Calculated properties

At the r²SCAN+rVV10 level, AuGeTe in P1 shows an ε$_{2}$^inter(0.5 eV) of 7.8, an ε$_{2}$^inter(0.75 eV) of 12, an ε$_{2}$^inter(1 eV) of 13, an ε$_{2}$^inter(1.25 eV) of 16, an ε$_{2}$^inter(1.5 eV) of 19 and an ε$_{2}$^inter(2 eV) of 21.
According to r2SCAN, Y2Zn5Al in Cmcm has an ε$_{2}$^inter(0.5 eV) of 101, an ε$_{2}$^inter(0.75 eV) of 46, an ε$_{2}$^inter(1 eV) of 32, an ε$_{2}$^inter(1.25 eV) of 28, an ε$_{2}$^inter(1.5 eV) of 25 and an ε$_{2}$^inter(2 eV) of 14.
According to r²SCAN+rVV10, Ba$_{5}$P$_{5}$I$_{3}$ in C2/m has an ε$_{2}$^inter(3 eV) of 3.5 and an ε$_{2}$^inter(5 eV) of 5.9.
At the r²SCAN+rVV10 level, Ca$_{2}$IrZn in R3m shows an ε$_{2}$^inter(0.5 eV) of 27, an ε$_{2}$^inter(0.75 eV) of 29, an ε$_{2}$^inter(1 eV) of 19, an ε$_{2}$^inter(1.25 eV) of 17, an ε$_{2}$^inter(1.5 eV) of 12 and an ε$_{2}$^inter(2 eV) of 14.
At the r2SCAN level, La$_{2}$Cu$_{3}$Ga in Imm2 shows an ε$_{2}$^inter(3 eV) of 7.9 and an ε$_{2}$^inter(5 eV) of 6.0.
According to r2SCAN, La$_{2}$Ir$_{4}$ZnAs$_{3}$ in P$\bar{4}$m2 has an ε$_{2}$^inter(0.5 eV) of 33, an ε$_{2}$^inter(0.75 eV) of 19, an ε$_{2}$^inter(1 eV) of 25, an ε$_{2}$^inter(1.25 eV) of 22, an ε$_{2}$^inter(1.5 eV) of 18 and an ε$_{2}$^inter(2 eV) of 17.
At the r²SCAN+U level, Lu2Fe2O7 in Fd-3m shows an ε$_{2}$^inter(3 eV) of 3.5 and an ε$_{2}$^inter(5 eV) of 3.2.
According to r2SCAN, AgAu$_{4}$Zn$_{3}$ in I4/mmm has an ε$_{2}$^inter(3 eV) of 6.6 and an ε$_{2}$^inter(5 eV) of 4.0.
According to r2SCAN, SrMg$_{2}$Au in Cmcm has an ε$_{2}$^inter(3 eV) of 5.7 and an ε$_{2}$^inter(5 eV) of 2.8.
At the r2SCAN level, Ta$_{3}$Nb$_{2}$Pt in P4/mmm shows an ε$_{2}$^inter(0.5 eV) of 106, an ε$_{2}$^inter(0.75 eV) of 73, an ε$_{2}$^inter(1 eV) of 58, an ε$_{2}$^inter(1.25 eV) of 41, an ε$_{2}$^inter(1.5 eV) of 28 and an ε$_{2}$^inter(2 eV) of 23.
At the r2SCAN level, YRh$_{5}$SnP$_{2}$ in P4/mmm shows an ε$_{2}$^inter(0.5 eV) of 55, an ε$_{2}$^inter(0.75 eV) of 28, an ε$_{2}$^inter(1 eV) of 33, an ε$_{2}$^inter(1.25 eV) of 45, an ε$_{2}$^inter(1.5 eV) of 60 and an ε$_{2}$^inter(2 eV) of 32.
According to r2SCAN, Nb$_{2}$AuC in R3m has an ε$_{2}$^inter(0.5 eV) of 28, an ε$_{2}$^inter(0.75 eV) of 26, an ε$_{2}$^inter(1 eV) of 31, an ε$_{2}$^inter(1.25 eV) of 38, an ε$_{2}$^inter(1.5 eV) of 33 and an ε$_{2}$^inter(2 eV) of 20.
At the r2SCAN level, MoAlP in I4mm shows an ε$_{2}$^inter(3 eV) of 27 and an ε$_{2}$^inter(5 eV) of 19.
According to r²SCAN+rVV10, RuBi$_{4}$ in P4/nbm has an ε$_{2}$^inter(0.5 eV) of 78, an ε$_{2}$^inter(0.75 eV) of 51, an ε$_{2}$^inter(1 eV) of 37, an ε$_{2}$^inter(1.25 eV) of 28, an ε$_{2}$^inter(1.5 eV) of 24 and an ε$_{2}$^inter(2 eV) of 28.
At the r2SCAN level, CaAu$_{3}$Si in P4/nmm shows an ε$_{2}$^inter(3 eV) of 6.1 and an ε$_{2}$^inter(5 eV) of 5.2.
According to r2SCAN, Sr$_{3}$Zn$_{2}$Sn$_{3}$ in Cmcm has an ε$_{2}$^inter(0.5 eV) of 7.3, an ε$_{2}$^inter(0.75 eV) of 13, an ε$_{2}$^inter(1 eV) of 19, an ε$_{2}$^inter(1.25 eV) of 18, an ε$_{2}$^inter(1.5 eV) of 22 and an ε$_{2}$^inter(2 eV) of 24.
At the r2SCAN level, HfPt7 in I4/mmm shows an ε$_{2}$^inter(0.5 eV) of 90, an ε$_{2}$^inter(0.75 eV) of 85, an ε$_{2}$^inter(1 eV) of 56, an ε$_{2}$^inter(1.25 eV) of 46, an ε$_{2}$^inter(1.5 eV) of 41 and an ε$_{2}$^inter(2 eV) of 30.
According to r2SCAN, Cu$_{5}$Au in P4/mmm has an ε$_{2}$^inter(0.5 eV) of 39, an ε$_{2}$^inter(0.75 eV) of 28, an ε$_{2}$^inter(1 eV) of 12, an ε$_{2}$^inter(1.25 eV) of 4.6, an ε$_{2}$^inter(1.5 eV) of 2.6 and an ε$_{2}$^inter(2 eV) of 8.6.
At the r2SCAN level, Ba$_{6}$AuZn$_{5}$ in Cmmm shows an ε$_{2}$^inter(3 eV) of 3.4 and an ε$_{2}$^inter(5 eV) of 3.4.
At the r2SCAN level, Pd$_{2}$AgSi$_{4}$ in R$\bar{3}$m shows an ε$_{2}$^inter(3 eV) of 12 and an ε$_{2}$^inter(5 eV) of 5.9.
At the r2SCAN level, LaPdPtZn in R3m shows an ε$_{2}$^inter(3 eV) of 12 and an ε$_{2}$^inter(5 eV) of 6.6.
According to r2SCAN, Zr$_{3}$Rh$_{2}$Ag in P4/mmm has an ε$_{2}$^inter(0.5 eV) of 82, an ε$_{2}$^inter(0.75 eV) of 75, an ε$_{2}$^inter(1 eV) of 42, an ε$_{2}$^inter(1.25 eV) of 25, an ε$_{2}$^inter(1.5 eV) of 20 and an ε$_{2}$^inter(2 eV) of 9.0.
According to r2SCAN, BaPt$_{5}$Si$_{2}$ in Immm has an ε$_{2}$^inter(0.5 eV) of 47, an ε$_{2}$^inter(0.75 eV) of 41, an ε$_{2}$^inter(1 eV) of 38, an ε$_{2}$^inter(1.25 eV) of 30, an ε$_{2}$^inter(1.5 eV) of 26 and an ε$_{2}$^inter(2 eV) of 19.
According to r2SCAN, Sc$_{2}$ZrPd$_{3}$ in Cmmm has an ε$_{2}$^inter(3 eV) of 4.9 and an ε$_{2}$^inter(5 eV) of 14.